formula, space group, case, functional, remark, result
monoclinic HfO2, P21/c, "complex of substitutional Ca on the Hf site and substitutional Nb on the Hf site, charge -2, spin 1/2, about C1 symmetry, nucleus: O with 1 Hf at 1.98 Å, 1 Nb at 1.99 Å and 1 Ca at 2.33 Å, 1.99 Å from the atom with the most spin", DD-PBE0 on HSE06 geometries, "the sign means little, as η is near 1", ¹⁷O quadrupole coupling constant 1.91 MHz
sapphire (Al2O3), -, "complex of substitutional Ga on the Al site and an Al vacancy, charge -1, spin 1, about C1 symmetry, nucleus: O with 3 Al at 1.87 to 1.99 Å, with the most spin", r2SCAN on HSE06 geometries, -, ¹⁷O quadrupole coupling constant -11.1 MHz; N↑ − N↓ in the atom's Voronoi cell 0.703 electrons